{"compound": "tetragonal Ti2WCu", "space_group": "P4/mmm", "system": "Va_Ti⁰ center, 32 atoms/cell", "method": "r2SCAN+D3(BJ)-ATM", "density of electronic states g(E) within roughly 0.4 eV on either side of the Fermi level [states/eV per atom]": 0.948}
{"compound": "orthorhombic Ti4CuAg5", "space_group": "Amm2", "method": "HSE06", "density of electronic states g(E) within roughly 0.4 eV on either side of the Fermi level [states/eV per atom]": 0.458, "spin polarization near E_F [%]": 3.08, "highest spin magnetic moment among all atomic sites [Bohr magnetons]": 1.041}
{"compound": "tetragonal ScZrN2", "space_group": "P4/mmm", "system": "Sb_Sc center, substituted fraction x = 1/8", "method": "vdW-DF-cx", "density of electronic states g(E) within roughly 0.4 eV on either side of the Fermi level [states/eV per atom]": 0.230}
{"compound": "triclinic YAg9Bi2", "space_group": "P-1", "system": "Va_Bi⁰ center, 36 atoms/cell", "method": "HSE06", "density of electronic states g(E) within roughly 0.4 eV on either side of the Fermi level [states/eV per atom]": 0.354}
{"compound": "Nb4Sn3", "space_group": "I4/mmm", "method": "HSE06", "density of electronic states g(E) within roughly 0.4 eV on either side of the Fermi level [states/eV per atom]": 0.437}
{"compound": "cubic PtCu3", "space_group": "Pm-3m", "system": "Ru_Pt center, substituted fraction x = 1/8", "method": "HSE12s", "density of electronic states g(E) within roughly 0.4 eV on either side of the Fermi level [states/eV per atom]": 0.285, "spin polarization near E_F [%]": -14.03, "net spin magnetization integrated over the cell [Bohr magnetons]": 1.634, "highest spin magnetic moment among all atomic sites [Bohr magnetons]": 1.606}
{"compound": "cubic Zn2Se3O", "space_group": "Pn-3m", "method": "LDA", "density of electronic states g(E) within roughly 0.4 eV on either side of the Fermi level [states/eV per atom]": 0.657}
{"compound": "hexagonal AlB2", "space_group": "P6/mmm", "system": "Ti_Al center, substituted fraction x = 1/24", "method": "HSE06", "density of electronic states g(E) within roughly 0.4 eV on either side of the Fermi level [states/eV per atom]": 0.100}
{"compound": "tetragonal LaPrLi2In10", "space_group": "I4/mmm", "method": "PBEsol+U", "remark": "doubtful: the run may have ended in a false, metastable or unconverged electronic or spin state", "density of electronic states g(E) within roughly 0.4 eV on either side of the Fermi level [states/eV per atom]": 0.520, "spin polarization near E_F [%]": 18.56, "highest spin magnetic moment among all atomic sites [Bohr magnetons]": 2.492}
{"compound": "yuanjiangite (AuSn)", "system": "Ti_Sn center, 12.5% Ti-doped", "method": "GAM", "density of electronic states g(E) within roughly 0.4 eV on either side of the Fermi level [states/eV per atom]": 0.643}
{"compound": "inverse trirutile WV2O6", "system": "Se_V center, substituted fraction x = 1/8", "method": "HSE06", "density of electronic states g(E) within roughly 0.4 eV on either side of the Fermi level [states/eV per atom]": 0.054, "spin polarization near E_F [%]": 61.56, "net spin magnetization integrated over the cell [Bohr magnetons]": 15, "highest spin magnetic moment among all atomic sites [Bohr magnetons]": 1.682}
{"compound": "trigonal TaSn3S2Se6", "space_group": "P3m1", "method": "SCAN+rVV10", "density of electronic states g(E) within roughly 0.4 eV on either side of the Fermi level [states/eV per atom]": 0.204}
{"compound": "tetragonal La9AlSn2", "space_group": "P4/mmm", "system": "Al_La⁰ center (site 1 of 4), 24 atoms/cell", "method": "BLYP", "density of electronic states g(E) within roughly 0.4 eV on either side of the Fermi level [states/eV per atom]": 1.169}
{"compound": "6R-TaSe2", "system": "Te_Ta center (site 2 of 2), substituted fraction x = 1/8", "method": "HSE06+D3(BJ)", "density of electronic states g(E) within roughly 0.4 eV on either side of the Fermi level [states/eV per atom]": 0.372}
{"compound": "Ba2Ga3Al4Ge", "space_group": "P-4m2", "system": "neutral Ga vacancy (4-fold site), 40-atom cell", "method": "r2SCAN+SOC", "density of electronic states g(E) within roughly 0.4 eV on either side of the Fermi level [states/eV per atom]": 0.268}
{"compound": "tetragonal Hg2PoTe", "space_group": "P4/mmm", "method": "r2SCAN", "density of electronic states g(E) within roughly 0.4 eV on either side of the Fermi level [states/eV per atom]": 0.528, "mixing energy relative to HgPo and HgTe in the Fm-3m structure [meV per atom]": 5.245}
{"compound": "cubic PtBiSb", "space_group": "P2_13", "method": "r2SCAN", "density of electronic states g(E) within roughly 0.4 eV on either side of the Fermi level [states/eV per atom]": 0.250}
{"compound": "C14 Laves phase BaMg2", "method": "PBEsol", "density of electronic states g(E) within roughly 0.4 eV on either side of the Fermi level [states/eV per atom]": 0.852}
{"compound": "Ca2Pt4Ga3Al", "space_group": "P-4m2", "method": "rev-vdW-DF2", "density of electronic states g(E) within roughly 0.4 eV on either side of the Fermi level [states/eV per atom]": 0.415}
{"compound": "orthorhombic VMo", "space_group": "Pmmn", "system": "Ta_V center (next to 8 Mo and 6 V), 6.25% Ta-doped", "method": "HSE06", "density of electronic states g(E) within roughly 0.4 eV on either side of the Fermi level [states/eV per atom]": 0.620}
{"compound": "orthorhombic Sr2CaPd4In3", "space_group": "C222", "system": "K_Sr center, substituted fraction x = 1/6", "method": "PBEsol", "density of electronic states g(E) within roughly 0.4 eV on either side of the Fermi level [states/eV per atom]": 0.534}
{"compound": "tetragonal NiAu4Ag", "space_group": "P4/mmm", "method": "WC", "density of electronic states g(E) within roughly 0.4 eV on either side of the Fermi level [states/eV per atom]": 0.724}
{"compound": "monoclinic Au7Ag5", "space_group": "C2/m", "system": "Va_Ag⁰ center (next to 4 Ag and 8 Au), 36 atoms/cell", "method": "rev-vdW-DF2", "density of electronic states g(E) within roughly 0.4 eV on either side of the Fermi level [states/eV per atom]": 0.274}
{"compound": "monoclinic IrPt3Ge4", "space_group": "Pm", "method": "HSE06", "density of electronic states g(E) within roughly 0.4 eV on either side of the Fermi level [states/eV per atom]": 0.212}